Simulation summary

r2SCAN predicts that TiV2Ge (P4_2/mmc) has a modulus of rigidity of 71 GPa and a Young's modulus of 179 GPa.
r2SCAN gives Mn2TiSe4 (Cmmm) a modulus of rigidity of 30 GPa and a Young's modulus of 75 GPa.
r2SCAN+rVV10 predicts that In12P10S3 (R3) has a modulus of rigidity of 28 GPa and a Young's modulus of 72 GPa.
r2SCAN+U predicts that Ni2PtO4 (Pbam) has a modulus of rigidity of 88 GPa and a Young's modulus of 227 GPa.
r2SCAN predicts that BiSnSbO6 (P312) has a modulus of rigidity of 66 GPa and a Young's modulus of 172 GPa.
r2SCAN gives Mn5Co2Al (P4/nmm) a modulus of rigidity of 77 GPa and a Young's modulus of 190 GPa.
r2SCAN gives TiMn3C (P4/nmm) a modulus of rigidity of 101 GPa and a Young's modulus of 232 GPa.
r2SCAN predicts that Ni8Pd (I4/mmm) has a modulus of rigidity of 99 GPa and a Young's modulus of 257 GPa.
r2SCAN predicts that L10 NiPt (P4/mmm) has a modulus of rigidity of 100 GPa and a Young's modulus of 263 GPa.
r2SCAN predicts that MgSc2S4 (Cmmm) has a modulus of rigidity of 53 GPa and a Young's modulus of 129 GPa.
r2SCAN predicts that YFeAl2 (Cmcm) has a modulus of rigidity of 51 GPa and a Young's modulus of 129 GPa.
r2SCAN predicts that Mn3SiB (Pm-3m) has a modulus of rigidity of 72 GPa and a Young's modulus of 164 GPa.